DFT results

## LiNbO2F2 (I-4m2, tetragonal)
hybrid DFT (HSE06) results
calculated band-gap energy: 3.15 eV

## Pb2SnF6 (Pnma)
hybrid DFT (HSE06) results
calculated band-gap energy: 4.54 eV

## tetragonal PbTiO3 (P4mm)
DD-r2SCANH with spin-orbit coupling results
calculated band-gap energy: 3.39 eV

## CaPbO3 (C2/m, monoclinic)
DFT (r2SCAN) results
calculated band-gap energy: 1.26 eV

## Cd4GeI4 (I-4, tetragonal)
r2SCAN+rVV10 results
calculated band-gap energy: 1.51 eV

## rock salt PbTe (Fm-3m, cubic)
hybrid DFT (HSE06) results
calculated band-gap energy: 1.14 eV
measured: band gap = 0.31 eV (rock salt, 300 K)

## NaInI2 (R-3m, rhombohedral)
DD-r2SCANH with spin-orbit coupling results
calculated band-gap energy: 3.24 eV

## ZnIn2S4 (P3m1)
r2SCAN+rVV10 results
calculated band-gap energy: 0.54 eV
measured: ZnIn2S4 (phase not stated): band gap = 2.6 eV (single crystal, photoelectric measurements)

## Y4B5F4 (Amm2, orthorhombic)
DFT (r2SCAN) results
calculated band-gap energy: 0.00 eV

## wurtz-stannite Cu2CdSiSe4
HSE06 with spin-orbit coupling results
calculated band-gap energy: 1.57 eV

## BeCN2 (Pc, monoclinic)
DD-r2SCANH results
calculated band-gap energy: 3.92 eV

## Ni3HgN (Pm-3m, cubic)
DFT (r2SCAN) results
calculated band-gap energy: 0.00 eV

## Li2CaZrS4 (C2)
DFT (r2SCAN) results
calculated band-gap energy: 2.12 eV

## ordered Sn0.25Ge0.75Te (R3m, rhombohedral)
hybrid DFT (HSE06) results
calculated band-gap energy: 0.22 eV

## distorted infinite-layer CaFeO2
hybrid DFT (HSE06) results
calculated band-gap energy: 2.81 eV

## Ca2HgAsP (Cmc21, orthorhombic)
hybrid DFT (HSE06) results
calculated band-gap energy: 1.11 eV